First-principles data

Zn substituting for Hf near the a-HfO2/a-InGaZn4O7 interface, at a depth of 1.0 Å in amorphous HfO2 from interface 2, 7-fold coordinated by O by HSE06 (remark: one site in one model; shallow levels aren't counted; includes a wider rearrangement of the stack) => stable charge with the Fermi level at the VBM of amorphous InGaZn4O7 2 e, stable charge with the Fermi level at the CBM of amorphous InGaZn4O7 -2 e